Calculated properties

Formula	Space group	Functional	Upper limit of the electrochemical stability window vs. Li [V]	Cathodic limit vs. Li [V]	Q_ox (first step, Li extraction) [mAh/g]	Specific capacity for the first step of reduction by lithium [mAh/g]
lithium hafnate (Li₂HfO₃)	No. 15	DFT (r2SCAN)	3.32	0.16	223	61